Q: What does r2SCAN+rVV10//rev-vdW-DF2 give for the elementary step Co(CH$_{2}$CHCH$_{2}$)(CO)* + * → Co(CO)* + CH$_{2}$CHCH$_{2}$* on Co(0001) (remark: this method puts whole depositions too far uphill)?
A: The energy of reaction with all species adsorbed separately is -0.10 eV.

Q: What does rev-vdW-DF2//r2SCAN+rVV10 give for the reaction O-H* + MoCl5 → O-MoCl4* + HCl at a full inhibitor layer of acetic acid (bound by AcOH + OH* → C2H3O2* + H2O; 5.4 per nm²), less one molecule per cell, on amorphous Al2O3 with 7.2 OH per nm² (1.11 nm² cell) (remark: not checked against measurements; a surface atom is drawn up, over an unknown barrier; one patch of a glass that a learned potential made; the reference layer relaxed to a lower form; the slab has a lower form)?
A: The energy change of reaction from isolated reactants to adsorbed products is -0.26 eV and the ΔE, separated reactants → separated products is 0.25 eV.